Calculated properties

When a free-standing (001) slab of polar orthorhombic (Pca21) HfO₂ with 6 cation layers (1×2 slab, polar c axis, OH⁻ and H⁺ adsorbed on the positive and negative faces respectively (2 each), 2 La-for-Hf substitution and 1 O vacancy, counts per 52 Å² cell, dopants mid-slab) is calculated with r2SCAN on r2SCAN+rVV10 geometries (remark: not checked against measurements; the doped film is only metastable), the solution energy (hexagonal La₂O₃ consumed, monoclinic HfO₂ formed) is 0.156 eV per La.
When a vacuum-separated Hf₀.₅Zr₀.₅O₂ (101) slab containing 6 cation planes and constructed from the tetragonal structure (space group P42/nmc) (indexed on a 3.6 × 3.6 × 5.2 Å cell, Hf and Zr in alternate planes, bare, doped with 1 La for Hf and 1 interstitial H per 45 Å² cell, dopants in the outermost cation layer) is calculated with r2SCAN+rVV10 (remark: not checked against measurements), the dopant solution energy (H₂O and hexagonal La₂O₃ consumed, monoclinic HfO₂ formed) is -2.504 eV per La and the doping-induced change in the vacuum level difference (dopant-side surface minus opposite surface) is -1.23 eV.
When a vacuum-separated ZrO₂ (1̄11) slab containing 6 cation layers and constructed from the monoclinic structure (space group P21/c) (adsorbate-free, 2 La substituted for Zr and 1 O removed per 44 Å² cell, La at the film center) is calculated with PBEsol on r2SCAN+rVV10 geometries (remark: not checked against measurements), the solution energy (hexagonal La₂O₃ consumed, monoclinic ZrO₂ formed) is 0.822 eV per La and the absolute change in vacuum-level offset upon doping is 0.31 eV.